First-principles data

Compound, Symmetry, System, Method, Remark, Result
ferroelectric orthorhombic HfO2, -, "C(O)–Mg(Hf) center, charge +4, at a 4-fold site of O, C1 symmetry, local vibrational mode: the highest of 4, mainly a stretch of O-C", r²SCAN, "its lab check passed, but had no case like this", harmonic frequency 1488 cm-1; ω_harm (¹²C → ¹³C at the defect's C) 1447 cm-1; harmonic LVM frequency with one ¹⁶O located 1.27 Å from the defect C replaced by ¹⁸O 1470 cm-1
θ-Al2O3, No. 12, "Hf(Al)–H(i) center, charge -2, Cs symmetry, local vibrational mode: the 2nd highest of 3", PBEsol at r2SCAN's lattice, -, vibrational wavenumber in the harmonic approximation using a cell with 100 sites and a single k point 1436 cm-1
α-cristobalite SiO2(101) with a single-silanol density of 4.9 nm⁻², -, "band of the O-H stretch of hydrogen-bonded OH bonded to Si (the higher in wavenumber of 2 such; one mode per cell) at the reacting site after the step O-H* + RuCpEt(CO)2 → O-Ru(C5H5)(CO)2* + C2H6, 1.6 nm² supercell", PBEsol, such values missed their lab check in r2SCAN+rVV10; the product may have lower forms, harmonic vibrational frequency 3391 cm-1
clean InAs(110) slab, -, "band of the antisymmetric N-C stretch of CH3 bonded to N (one mode per cell) at the reacting site after the step SiMe3(NMe2) → SiMe3* + NMe2*, 1.6 nm² supercell", PBEsol, the product may have lower forms, harmonic vibrational frequency 1200 cm-1
unpassivated Si(100) reconstructed into asymmetric dimers with p(2×2) periodicity, -, "band of the antisymmetric Hf-Cl stretch of Cl bonded to Hf (mixed with the motion of the slab's own bonds; one mode per cell) at the reacting site after the step HfCl3* → HfCl2* + Cl* (earlier: HfCl4 dissociates at its bond to Cl), 1.2 nm² supercell", PBEsol, "the product may have lower forms; less sure, as it couples to atoms that were held", harmonic vibrational frequency 395 cm-1
diamond-cubic Ge, -, "B(Ge)–F(i) center, at the measured lattice, charge 0, Cs symmetry, local vibrational mode: the 3rd highest of 4", HSE06, -, vibrational wavenumber in the harmonic approximation using a cell with 64 sites and a single k point 568 cm-1
wurtzite AlN, No. 186, "C(N)–S(N) center, charge +1, Cs symmetry, local vibrational mode: the only one, in a phonon gap", HSE06 at r2SCAN's lattice, "its lab check passed, but had no case like this", harmonic frequency 591 cm-1
amorphous InGaZnO4 with 6.9 OH/nm², -, "band of the bend of OH bonded to Ga and Ti (the higher in wavenumber of 2 such; one mode per cell) at the reacting site after the step O-H* + TiCl4 → O-TiCl3* + HCl, 1.2 nm² supercell", PBEsol, "such values missed their lab check in r2SCAN+rVV10; one small patch, and a learned potential made the glass; the product may have lower forms", harmonic vibrational frequency 858 cm-1